First-principles data

F-terminated Si(100)-(2×1) (one F per dimer atom), etch step (*Si)2(*SiF)SiF → the surface without it + SiF2(g) (SiF2 leaving, with its neighbour's F; biaxially strained by +2%), A_cell = 1.23 nm² | transition-state theory on r2SCAN+rVV10 (remark: this method missed its lab check on barriers; for the first to leave a perfect terrace; the products lie above the transition state) | log₁₀ k at 25 °C (barrier crossing, k in s⁻¹) -64.4 | log₁₀ k at 250 °C (barrier crossing, k in s⁻¹) -29.9 | log₁₀ k at 600 °C (barrier crossing, k in s⁻¹) -11.5
HfS2 (P-3m1) with 1.04% of the S sites occupied by Br (3.1×10²⁰ cm⁻³), bulk, supercell model with neutral dopants, fixed undoped r2SCAN+rVV10 lattice, Wyckoff site symmetry 3m | r2SCAN+rVV10 (remark: not checked against measurements) | avg. NN bond length at the Br atom 2.806 Å | Br displacement from the substitutional site 0.17 Å | mean undoped-host bond length at the substitution site 2.539 Å
amorphous HfO2 with 6.7 F per nm², surface Hf atom (bonded to 5 O and F, and to F of the adsorbate; 3.3 Å below the adsorbate-free surface's top heavy atom) beside intact adsorbed MoF6, coverage 0.84 per nm² | r2SCAN on r2SCAN+rVV10 geometries (remark: one small patch, and a learned potential made the glass; the surface is metastable, as it has a lower form; a bond of the surface opens) | Bader effective charge of hafnium in the ground state 2.67 e | final-state partial charge on Hf from Bader analysis, including the charge of the core hole 2.84 e
reaction Rh(C2H4)2(acac)* + O* → Rh(CH3C(O)CHC(CH2)O)(C2H4)2* + OH* on Rh(211) precovered with 7.9 O per nm², 1.78 nm² cell, acac: acetylacetonate | harmonic transition-state theory on r2SCAN+rVV10//rev-vdW-DF2 (remark: the same calculation in rev-vdW-DF2 missed its lab check on clean surfaces' barriers; the surface itself rearranges; the layer rearranges into a higher form than its reference, and a lower one may exist; the barrier may be too high, as the path starts above the reactants' lowest state; the slab's lower magnetic state isn't used; may be too fast, as any rise to the separated fragments isn't counted) | base-10 logarithm of the per-site forward rate constant in s⁻¹ at 200 °C and unit coverages 2.6 | base-10 logarithm of the per-site forward rate constant in s⁻¹ at 300 °C and unit coverages 4.2 | base-10 logarithm of the per-site forward rate constant in s⁻¹ at 400 °C and unit coverages 5.3
InGaZnO4 in P2/m, Ga on Zn's site next to a vacancy of In, with its cations ordered, on the In site with 6 O neighbours at a mean 2.19 Å, net spin 2 μB at charge +2 and 1 μB at charge +1 | HSE06 + one-dimensional multiphonon theory (remark: the same atoms are lower as another defect; from an extrapolated curve; other routes probably dominate; such values missed their lab check badly, and real capture can be far faster) | electron capture cross section by direct multiphonon emission at room temperature for the defect in charge state +2 7.1e-18 cm² | electron capture cross section by direct multiphonon emission at 150 K for the defect in charge state +2 9.2e-19 cm² | electron capture cross section by direct multiphonon emission at 450 K for the defect in charge state +2 3.7e-17 cm² | Cn (300 K, direct multiphonon capture, defect charge q = +2 before capture) 1.7e-10 cm³/s | apparent activation energy for thermally activated electron capture, from σn(T) near 300 K, capture at charge +2 0.10 eV
amorphous In-Ga oxide (In:Ga = 2:1), In atom (bonded to 6 O; 3.23 Å from the defect) at interstitial H (charge -1; as a hydroxyl; nearest metals Ga at 2.6 Å, In at 2.7 Å, In at 2.7 Å, In at 2.8 Å and Ga at 3.0 Å) | DFT-r2SCAN (remark: such values missed their lab check, which had only other elements; a learned potential made the glass; it may ionize in a larger cell; metals trap two of the electrons, and in HSE06 such forms are almost never as stable as charge +1) | ¹¹⁵In quadrupolar coupling constant C_Q 199 MHz | asymmetry parameter of the nuclear quadrupole interaction 0.70
(101)-oriented alpha-cristobalite SiO2 with 4.9 Q3 Si-OH surface sites per nm², band of the Si-O stretch of OH bonded to Si (mixed with the bend of OH bonded to Si; motion of the slab's own bonds; the lower in wavenumber of 2 such; one mode per cell) at the reacting site before the step O-Hf(C5H5)2Cl* + H2O → O-Hf(C5H5)2(OH)* + HCl (earlier: HfCp2Cl2 binds at O-H and loses Cl as HCl), 1.6 nm² per periodic cell | r2SCAN+rVV10 | mean internuclear distance r of the bonds taking part in the stretch 1.627 Å | Cartesian harmonic force constant k coupling the two atoms along their bond 26.7 eV/Å² | relative weight of the specified vibration in the band 45 %
the reaction Ru(Me-amd)2(CO)2* + H* → Ru(Me-amd)(CO)2* + HMe-amd* on Ru(0001), HMe-amd: N,N'-dimethylacetamidine, Me-amd: N,N'-dimethylacetamidinate | rev-vdW-DF2 (remark: this method missed its lab check; the saddle is only one stage's, and another may be higher; the barrier may be far too high, as the path may not begin at the reactant's lowest pose; DFT didn't follow the whole path) | activation energy relative to the separately adsorbed reactants 1.87 eV
Ir(111), with a quarter layer of O in fcc hollows (2×2), C atom (bonded to H and 2 C, and to Ir of the surface) of intact adsorbed (1,3-cyclohexadiene)(methylcyclopentadienyl)iridium, coverage 0.98 per nm² | r2SCAN on r2SCAN+rVV10 geometries (remark: partly dissociated, with a bond stretched by over 18%; a bond of the surface opens) | Bader effective charge of carbon in the ground state -0.12 e | final-state partial charge on C from Bader analysis, including the charge of the core hole -1.06 e | Bader electron gain ΔN of the adsorbate in response to core ionization (overestimates the transferred charge) 0.88
Pt(111)/wz-Al0.67Sc0.33N(0001)/Pt(111) heterostructure under short-circuit conditions, 8 cation monolayers, zigzag cation ordering, fcc Pt electrodes strained to the film's in-plane lattice, abrupt single-domain, electrode metal of the first plane at the top interface swapped for Nb, P pointing from the top interface toward the bottom one | TASK on r2SCAN+rVV10 geometries (remark: not checked against measurements; an electrode reconstructed) | out-of-plane electric field E_film (negative if opposed to the polarization P) 9.3 MV/cm
oxygen vacancy (V_O) in the vicinity of the SiO2/Si(110) interface, d = 4.3 Å from interface 1 into a-SiO2, local coordination 2 × Si | DFT-r2SCAN (remark: one site in one model; the same calculation in HSE06 missed its lab check) | effective electron correlation energy, U_eff, of the defect in charge state +1 -2.01 eV
α-aluminum(III) oxide, Ta interstitial defect (Ta_i), charge +2, spin 1/2, about Ci symmetry, nucleus: O with 4 Al at 1.88 to 2.20 Å and 1 Ta at 2.11 Å, 2.11 Å from the atom with the most spin, mean of 2 alike | DFT-HSE06 (remark: this charge is never the stable one) | isotropic hyperfine parameter a for ¹⁷O 1.04 MHz | axial component of the ¹⁷O hyperfine tensor, (A∥ − A_iso)/2 -5.60 MHz | atomic spin population (Voronoi partitioning) 0.056 electrons | net p-electron spin within the atom's projector augmented-wave sphere 0.015 electrons